Computed values

a Si dangling bond (backed by two Si and one Ge) with added H near the interface of SiO2 on Si0.75Ge0.25(110) strained to Si (0.9 Å into the Si0.75Ge0.25 from interface 2) was studied in HISS (remark: one site in one model; shallow levels aren't counted; a lower structure may be missing), where its stable charge across the gap of Si0.75Ge0.25 equals 0.00 e.